DFT results

SnMnLi₂S₄ (space group Pc) by r2SCAN => bulk-to-shear modulus ratio 2.36, longitudinal elastic wave velocity (vl) 4.54 km/s, transverse sound velocity 2.36 km/s, Debye velocity 2.64 km/s, ΘD 280 K, theoretical minimum κL 0.65 W/m-K
Au₂CaSi (space group Cmcm) by r2SCAN => dNN(Au–Si) 2.38 Å, dNN(Ca–Au) 3.21 Å
Sc2ZrFeCu2Al3 (space group Amm2) by r2SCAN => partial DOS of Sc 3d states at EF per eV and Sc atom 0.85, partial DOS of Zr 4d states at EF per eV and Zr atom 1.09, partial DOS of Fe 3d states at EF per eV and Fe atom 1.02, partial DOS of Cu 3d states at EF per eV and Cu atom 0.099, partial DOS of Al 3p states at EF per eV and Al atom 0.36
GaNbHf₂ (space group P4/mmm) by r2SCAN => absorption cross section per particle volume (C_abs/V) for a small sphere immersed in water, 400 to 700 nm 12 μm²/μm³, absorption cross section per particle volume (C_abs/V) for a small sphere immersed in water, 700 to 1350 nm 5.9 μm²/μm³
YPTeS₃ (space group P-1) by r2SCAN+rVV10 => band gap pressure coefficient -328 meV/GPa, calculated band-gap deformation potential dE_g/d ln V 4.07 eV, calculated change in the smallest direct energy gap per unit volumetric strain 3.94 eV, bulk modulus under hydrostatic loading 12.4 GPa
InCeK₂Br₈ (space group P2/m) by r2SCAN+U => local magnetic moment on Ce 1.01 Bohr magnetons
Ga₆IrRhBa₂ (space group C2/m) by r2SCAN => shear elastic modulus 38.2 GPa, Young's modulus E 99.1 GPa, Poisson ratio 0.30, density 7.41 g/cm³, bulk modulus under hydrostatic loading 79.8 GPa, AU 3.1
Pd₂MnAs (space group Fm-3m) by r2SCAN => lightness (L*) 75, CIE 1976 a* coordinate -3, color parameter b* 1, CIE 1976 a,b chroma 3
Ag2HfF8 (space group P-3m1) by r2SCAN => valence-band separation Ev1 − Ev2 within the VBM spin channel 0.00 eV
SrMgAu (space group P-62m) by r2SCAN (remark: metallic, and in good metals electrons carry most of the heat) => bulk-to-shear modulus ratio 2.87, longitudinal elastic wave velocity (vl) 3.15 km/s, transverse sound velocity 1.54 km/s, Debye velocity 1.72 km/s, ΘD 172 K, theoretical minimum κL 0.39 W/m-K
NiBa₂F₆ (space group P-3m1) by r2SCAN+U => magnetization M 0.0 μ_B/atom
LaCu2SnN (space group Cmcm) by r2SCAN => N(EF) with SOC 0.26 per eV per atom
Ru₅VTa₄ (space group P4/mmm) by r2SCAN => mean Bader effective charge QB of Ta 1.17 e, mean Bader effective charge QB of V 1.15 e, mean Bader effective charge QB of Ru -1.16 e
Pd8CuSi2 (space group Immm) by r2SCAN => cell volume per atom 14 Å³ per atom
Cs₄PCl (space group R-3m) by r2SCAN+rVV10 => in-plane electron effective mass m*ab 0.33 m_0, electron effective mass me* along the c direction 0.20 m_0
GaPt₂Ti₃ (space group P4/mmm) by r2SCAN => hyperbolic bandwidth 0.00 eV, mean ε2 over 800–2500 nm (interband only, no Drude term) 34